Simulation summary

trigonal C₃Ta₂TiV₃ [P3m1], Mn_{V} (site 1 of 3), 1 in 12
functional: PET-OMat-S (machine-learned potential)
energy of substitution: 0.55 eV

tetragonal BaRh₂Zn₂ [I4/mmm], Sr_{Ba}, 1 in 5
functional: DFT-HSE06
energy of substitution: -0.07 eV

hexagonal Co₄NiPd (11-20) [P-6m2], 5.1 Å film
functional: WC
magnetic moment: 1.36 μ_B/atom

hexagonal Hf₆Sb₂V [P-62m]
functional: DFT (LDA)
near-Fermi-level density of states (DOS, window half-width ≈ 0.4 eV): 0.773 states/eV per atom

rhombohedral BaCd₂Ge₂Li₂ (10-11) [R-3m], 11.7 Å film
functional: DFT (LDA)
electron work function: 3.75 eV

trigonal CdO (cadmium(II) oxide) [P3m1], Al_{Cd} (site 2 of 6), 1 in 24
functional: DFT-r2SCAN
computed energy of the lowest unoccupied state relative to the highest occupied state: 0.000 eV

monoclinic GePd₃RuSi₃ [Pm]
functional: optPBE-vdW
computed band-gap energy: 0.00 eV

GdTiO3 [Pnma], (100) surface, 8.4 Å film
functional: DFT-r2SCAN
remark: doubtful: it includes the strain energy of another functional's geometry
specific surface energy: 1.25 J/m²

hexagonal Co₃Si₂Zr [P6/mmm], neutral Cᵢ, 36-atom cell
functional: DFT-r2SCAN
near-Fermi-level density of states (DOS, window half-width ≈ 0.4 eV): 0.513 states/eV per atom

hexagonal Al₃Ge₂Mg₃Pt [P-62m], Pb_{Ge}, 1 in 6
functional: LAK
remark: doubtful: it includes the strain energy of another functional's geometry
energy of substitution: 1.35 eV

CaLu2O4 [Fd-3m], neutral Ca-on-Lu antisite, 28-atom cell, from the pure elements
functional: DFT-PBEsol
formation energy E_f: 3.70 eV

orthorhombic Au₃LaSr (110) [Cmcm], 7.9 Å film
functional: DFT-r2SCAN
mean nearest-neighbour (NN) spacing: 2.929 angstrom
slab thickness between the outermost nuclei: 6.677 angstrom
shortest interatomic contact: 2.756 angstrom

monoclinic C₂Hf₇N₂Zr [C2]
functional: vdW-DF-cx
remark: doubtful: it includes the strain energy of another functional's geometry
E_mix (ref. Zr₄CN and Hf₄CN, both I-4m2): -2.919 meV per atom

monoclinic Al₇Ti₃ (110) [C2/m], 11.2 Å film
functional: DFT (LDA)
electron work function: 4.08 eV

monoclinic Mo₂NbSSe₅ [Cm]
functional: HSE06+D3(BJ)
remark: doubtful: it includes the strain energy of another functional's geometry
formation energy from the elements: -0.86 eV/atom

Mg2Cd4Se3S2Te [Cm]
functional: DFT-HSE06
density: 4.596 g/cm³
mean nearest-neighbour (NN) spacing: 2.570 angstrom
a: 22.24 angstrom
b lattice parameter: 4.291 angstrom
c-axis lattice parameter: 7.444 angstrom
angle β between the conventional lattice vectors a and c: 109.5 °

SrLaNi10 [Pmmm], Ag substituting for Ni (site 3 of 5), 1 in 20
functional: DFT-PBEsol
a: 3.935 angstrom
b lattice parameter: 4.992 angstrom
c-axis lattice parameter: 8.604 angstrom
average distance from the dopant site to its 6 nearest neighbors: 2.522 angstrom
relative variation of the volume per atom: 2.491 %

rhombohedral AgLaSeTe (11-20) [R-3m], 7.1 Å film
functional: HISS
computed smallest direct gap: 2.305 eV

trigonal CoGa₆Ni₂ [P-3m1], Li_{Ni}, 1 in 8
functional: DFT-r2SCAN
near-Fermi-level density of states (DOS, window half-width ≈ 0.4 eV): 0.487 states/eV per atom

trigonal GePt₂ [P31m], Sb_{Pt} (10-fold site), 1 in 18
functional: rev-vdW-DF2
near-Fermi-level density of states (DOS, window half-width ≈ 0.4 eV): 0.337 states/eV per atom

orthorhombic I₅LiNa₄ (100) [Immm], 4.4 Å film
functional: DFT-PBEsol
specific surface energy: 0.18 J/m²

CaHgBr2 [R-3m], (11-20) surface, 10.4 Å film
functional: HSE12s+SOC
remark: doubtful: the result may owe much to the strain of another method's geometry
IP: 5.12 eV

tetragonal Ag₂CuSbSe₄ (100) [I-42m], 5.7 Å film
functional: DFT-HSE06
remark: doubtful: it includes the strain energy of another functional's geometry
specific surface energy: 0.44 J/m²

Cu2Sb-type manganese aluminum germanide
functional: PBEsol+DMFT
maximum long-time d-shell magnetic moment in the paramagnetic phase: 2.116 Bohr magnetons
instantaneous d-shell moment (maximum over sites): 2.690 Bohr magnetons